DFT results

compound  symmetry  system  method  computed smallest direct gap [eV]  hole effective mass (harmonic mean over directions) [m_0]  experiment
CdIn<sub>2</sub>S<sub>4</sub> (cadmium thioindate)  R-3m, #166  on the lattice of CdBi2S4  HSE06+D3  1.761  1.252  unstrained CdIn2S4 (Fd-3m): hole mass = 0.3 m_e; unstrained CdIn2S4 (phase not stated): smallest direct gap = 2.65 eV (77 K, photovoltaic effect)